SiH3(NMe2) adsorbed on α-cristobalite SiO2(101) with 4.9 OCH3 per nm², molecular adsorbate, areal density 0.61 nm⁻² / ωB97M-V//r²SCAN+rVV10 (remark: not checked against measurements; at best metastable, as a reacted form is lower in r2SCAN+rVV10) / Ead (negative values indicate attraction to the surface): -0.49 eV